Simulation summary

Vac_C-Ge_Si in 4H-SiC (4H phase, charge state 0, on the C site coordinated by 4 Si at 1.89 Å and the Si site coordinated by 4 C at 1.89 to 1.90 Å) was studied in DFT-r2SCAN (remark: the vacancy's electrons may be shared out unevenly), where its Bader partial charge q on one carbon atom lying 3.6 Å from the defect center equals -2.68 e, its mean Bader charge per atom for 2 C atoms lying 3.9 Å from the defect center equals -2.78 e, its mean Bader charge per atom for 2 Si atoms lying 4.9 Å from the defect center equals 2.72 e and its Bader partial charge q on one silicon atom lying 5.2 Å from the defect center equals 2.73 e.
Within r²SCAN+rVV10//rev-vdW-DF2, the reaction CH3NCH* → CH3N* + CH* on Co/Si-terminated CoSi2(110) (remark: the same calculation in rev-vdW-DF2 missed its lab check) is found to have a forward activation barrier from the adsorbed reactant of 1.02 eV.
F_i-Ca_Ga in alpha-GaN (charge -1, spin 1/2, about C1 symmetry, nucleus: Ga with 4 N at 1.93 to 1.95 Å, 4.5 Å from the atom with the most spin) was studied in DD-PBE0 on HSE06 geometries, where its ⁶⁹Ga nuclear quadrupole coupling eQV_zz/h equals -5.64 MHz and its site spin magnetisation (Voronoi-cell integration) equals 0.009 electrons.
A Zn atom (bonded to 4 O; 2.12 Å from the defect) at an O vacancy (charge +2; the missing O was bonded to 4 Zn; nearest metals Zn at 1.9 Å, Zn at 2.0 Å, Zn at 2.1 Å, Zn at 2.9 Å and Zn at 3.3 Å) in amorphous ternary oxide containing indium and zinc in a mole ratio of 1 to 5 was studied in LAK on r²SCAN geometries (remark: such values missed their lab check; a learned potential made the glass), where its QCC C_Q for Zn-67 equals -10.0 MHz.
Within harmonic transition-state theory on RPBE//rev-vdW-DF2, the reaction Ir(EtCp)(cod)* → Ir(EtCp)* + cod* on Ir(111) precovered with 5.6 CO per nm² (1.61 nm² cell, cod: 1,5-cyclooctadiene) (remark: the barrier may be too high, as the path starts above the reactants' lowest state; DFT didn't follow the whole path; may be too fast, as any rise to the separated fragments isn't counted; the reactant is unbound in this method, so this means little) is found to have a log10(k_1/s⁻¹), forward step, T = 200 °C of -24.5, a log10(k_1/s⁻¹), forward step, T = 300 °C of -18.0 and a log10(k_1/s⁻¹), forward step, T = 400 °C of -13.4.
A surface O atom (bonded to 4 La; 0.7 Å below the adsorbate-free surface's top heavy atom) beside intact adsorbed acetylacetone (enol) on bare hexagonal La2O3(0001) (coverage 0.83 per nm²) was studied in HSE06 ΔSCF on r²SCAN+rVV10 geometries (remark: its lab check passed, but had no case like this; the substrate's O line converged slowly; at best metastable, as a reacted form is lower; a little less sure, as it converged slowly), where its O 1s BE shift from the substrate signal equals -0.10 eV.
an interstitial O2 molecule in amorphous In-Ga-Zn oxide (In:Ga:Zn = 1:3:2) (mean over sites beside voids) was studied in HISS + transition-state theory with r²SCAN prefactors (remark: a learned potential made the glass; not checked against measurements; it may sooner change its charge at most sites; a lower hop is often missed; one hop doesn't show how mobile it is), where its log10 of the hop frequency (s⁻¹) of O2 over its lowest migration barrier at 100 °C, q = 0 equals -13.7, its log10 of the hop frequency (s⁻¹) of O2 over its lowest migration barrier at 250 °C, q = 0 equals -6.3 and its log10 of the hop frequency (s⁻¹) of O2 over its lowest migration barrier at 400 °C, q = 0 equals -2.1.
Within DFT (LDA), perovskite SrZrO3 with 1 Zn for Sr in 8 formula units (stress-free, space group Pm, pseudocubic axes a ≤ b ≤ c, single domain at 0 K and fixed strain) (remark: the same calculation in r2SCAN+rVV10 missed its lab check) is found to have an isotropic average of the static dielectric tensor of 28.6, a static dielectric constant along a of 28.8, a static permittivity in the b direction of 29.2 and a static dielectric constant along c of 27.8.
Within ωB97M-V/SMD//B3LYP-D4 with no outer waters, the aqueous [Sn(HPO4)(OH)(H2O)]⁻ ion (distorted trigonal pyramidal, singlet, ligand bound by 1 phosphoryl O, protonated at phosphoryl O; ligand, in any protonation state: phosphate) is found to have an intrinsic atomic orbital partial charge on tin of 1.14 e, a Σq_IAO over the HPO4 ligand of -1.64 e, an IAO partial charge of the OH ligand of -0.55 e, a sum of IAO atomic charges over the coordinated water molecule of 0.04 e and a max q_IAO(H) of 0.418 e.
Within DFT-r2SCAN, a defect-free O site near the interface of SiO2 on the Si(110) substrate (0.7 Å into the amorphous SiO2 from interface 1, total charge +1, reaction: H in a bond of the channel → H on the interface's O) (remark: one path at one site in one model; the reactants have a lower arrangement; not checked against measurements) is found to have an E_a (forward) of 1.35 eV and an energy change of the reaction (products minus reactants) of 0.02 eV.
Within r²SCAN+rVV10 with PBEsol's Born charges and ε∞, a SrZrO3-based perovskite alloy with 1 Ta on the Zr sublattice and 1 N on the O sublattice per 8 formula units (minimum-energy configuration among those sampled, fully optimized, P1 symmetry, a ≤ b ≤ c in pseudocubic notation, monodomain, clamped-cell response at 0 K) (remark: this method missed its lab check; the cell is polar, so this may be a frozen ferroelectric's response) is found to have a min. principal dielectric constant (static) of 33.7, a second-largest principal static dielectric constant of 36.9 and a maximum static dielectric eigenvalue ε_max of 41.7.
inward diffusion of N at the Co/Si-terminated CoSi(100) surface (the most weakly bound atom of an adsorbed layer of 5.1 N atoms/nm² (4 per cell), with the others left on the surface, from its most stable site on the surface to that up to 2.15 Å deep) was studied in rev-vdW-DF2 + harmonic transition-state theory (remark: not checked against measurements; metastable, as a structure with two adatoms bonded lies lower; the saddle leads to a state with a displaced host atom), where its rate constant at 200 °C expressed as log₁₀(k/s⁻¹) equals 6.1, its rate constant at 300 °C expressed as log₁₀(k/s⁻¹) equals 7.4 and its rate constant at 400 °C expressed as log₁₀(k/s⁻¹) equals 8.2.
Within DFT-PBEsol, randomly placed Mn atoms on Mo sites in Mo (Im-3m) (3.0 per 100 host sites, ferromagnetic initial configuration) is found to have an electronic density of states at the Fermi energy, N(E_F) of 0.62 states/(eV atom).
the reaction Mo(CH3C(CH2)(CH3)N)((CH3)3CN)(N(CH3)2)2* → Mo((CH3)3CN)(N(CH3)2)2* + CH3C(CH2)(CH3)N* on Si-terminated Mo5Si3(110) was studied in harmonic transition-state theory on optB88-vdW//rev-vdW-DF2 (remark: the same calculation in rev-vdW-DF2 missed its lab check on barriers), where its log10(k_1/s⁻¹), forward step, T = 200 °C equals 5.0, its log10(k_1/s⁻¹), forward step, T = 300 °C equals 6.8, its log10(k_1/s⁻¹), forward step, T = 400 °C equals 8.2 and its log10 k_b (s⁻¹ per site, unit coverages) at 300 °C equals -5.0.
Within LAK on r²SCAN geometries, a Zn atom (bonded to 4 O; 2.45 Å from the defect) at interstitial H (charge -1; as a hydroxyl; nearest metals Zn at 2.2 Å, Zn at 2.5 Å, Zn at 2.6 Å, In at 2.8 Å and In at 2.9 Å) in amorphous In-Zn oxide (In:Zn = 1:2) (remark: such values missed their lab check; a learned potential made the glass; it may ionize in a larger cell; metals trap two of the electrons, and in HSE06 such forms are almost never as stable as charge +1) is found to have a QCC C_Q for Zn-67 of -23.8 MHz.
the elementary step Al(CH3)2Cl* → Al(CH3)2* + Cl* on Al3Sc(111) (Al/Sc termination, Sc precoverage 10.3 nm⁻²) (slab area 1.16 × 10⁻¹⁴ cm² per cell) was studied in harmonic transition-state theory on rev-vdW-DF2 (remark: this method missed its lab check on clean surfaces' barriers; no saddle was found on the path; may be too fast, as any rise to the separated fragments isn't counted), where its log10 γ at 300 °C, γ = reaction probability per gas-surface collision equals 0.0.
F-43m ZnTe containing 2.8×10²⁰ cm⁻³ of Cl_Te defects (1.56% of Te sites) (periodic impurity array (q = 0), undoped r2SCAN+rVV10 latt. params., w/o SOC) was studied in DFT-r2SCAN (remark: not checked against measurements), where its change in VBM energy due to doping, with the host atom cores as reference equals -0.031 eV, its retained spectral weight at the valence band maximum (VBM) equals 97 %, its VBM weight on Cl equals 0.2 %, its E_C(doped) − E_C(undoped) with the host cores aligned equals -0.211 eV, its CBM spectral weight equals 63 % and its Cl contribution to the conduction band minimum equals 3.3 %.
interstitial N near the interface of amorphous Al2O3 on amorphous InGa3Zn2O8 (0.7 Å into the amorphous InGa3Zn2O8 from interface 2, bonded to 1 In + 2 O at charge +3, bonded to 1 Ga + 1 O + 2 Zn at charge -1) was studied in DFT-HSE06 (remark: one site in one model; includes a wider rearrangement of the stack; not converged with the cell's size; this method missed its lab check), where its effective correlation energy U for defect charge q = +2 equals 0.48 eV.
Within DFT-r2SCAN, interstitial H near the interface of Si3N4 on the polar faces of GaN (5.0 Å into the amorphous Si3N4 from interface 1, the Ga face, (0001), of GaN against Si3N4, bonded to 1 N at charge +1, bonded to 1 Si at charge -1, Fermi level at the VBM of GaN, against H2 molecules) (remark: one site in one model; not checked against measurements) is found to have a formation energy for a defect charge of 0 of 1.90 eV and a formation energy for a defect charge of -1 of 2.86 eV.
Within HSE06 (partly with r²SCAN force constants) + T-matrix and Boltzmann transport, the Co_Ge defect in Ge-I (1 × 10²⁰ cm⁻³ neutral defects, each with 1 unpaired spin) (remark: the same calculation in r2SCAN missed its lab check; leaves out scattering by the defect's spin or reorientation; from a small supercell, whose images affect the defect strongly) is found to have an average defect scattering rate of 0.5 THz phonons from mass contrast alone of 0.00037 ns⁻¹, an average defect scattering rate of 1 THz phonons from mass contrast alone of 0.0065 ns⁻¹, an average defect scattering rate of 1.5 THz phonons from mass contrast alone of 0.043 ns⁻¹, an average defect scattering rate of 2 THz phonons from mass contrast alone of 0.33 ns⁻¹, an average defect scattering rate of 3 THz phonons from mass contrast alone of 1.4 ns⁻¹ and an average defect scattering rate of 4 THz phonons from mass contrast alone of 0.99 ns⁻¹.
The Ba_Nb defect in ferroelectric NbLiO3 was studied in DD-RSH-CAM, where its nearest-neighbor Ba-O distance (charge state -3) equals 2.36 Å and its Ba dopant offset from the lattice site at q = -3 equals 0.28 Å.
Within DFT (LDA), polar orthorhombic (Pca21) HfO2 with Sr on 6.25% of the cation sites and Ta on 12.5% of the cation sites (zero pressure, single Hf26Ta4Sr2O64 SQS realization, uniform (no nucleation or domain walls) switching via Pbcm with through-plane O displacement past the cations) (remark: the same calculation in r2SCAN+rVV10 missed its lab check; real films switch at far lower fields) is found to have a homogeneous-switching coercive field from the path's steepest slope, forward of 20.1 MV/cm and a homogeneous-switching coercive field from the path's steepest slope, backward of 16.8 MV/cm.
An O atom (neighbours Ga at 1.87 Å (which has 4 O), Zn at 2.03 Å (4 O), In at 2.26 Å (6 O), In at 2.61 Å (6 O)) in a-In–Ga–Zn–O with cation ratio In:Ga:Zn = 2:2:1 (defect-free quenched configuration #8, spectral broadening 1 eV, measured ZnO peak used as the energy calibration standard) was studied in LAK with a full core hole on r²SCAN geometries (remark: not checked against measurements; a learned potential made the glass), where its σ_peak (O K-edge absorption, 1st of 3 peaks) equals 1.15 Mb, its O K-edge XAS peak cross-section (peak 2 of 3) equals 0.87 Mb and its σ_peak (O K-edge XAS, peak 3 of 3) equals 0.31 Mb.
Within DD-RSH-CAM, the W_i defect in Al4Sb3As (P-43m) (alloy with ordered site occupancies) is found to have a nearest-neighbor W-Al distance (charge state +2) of 2.71 Å and a nearest-neighbor W-Al distance (charge state 0) of 2.67 Å.